With r2SCANh, we obtain for In3Al3Si5O16 in P1, #1 a calculated Eg^dir of 3.41 eV and a crystallographic density Dx of 3.26 g/cm3. Calculations on KAgTe in P4/nmm, #129 with HSE06 yield a calculated Eg^dir of 1.66 eV. Calculations on K2ZnSiSe4 in I-42m, #121 with HSE06 yield a calculated Eg^dir of 3.51 eV. Calculations on MgZn5O6 in P31m, #157 with HSE06 yield a calculated Eg^dir of 2.94 eV.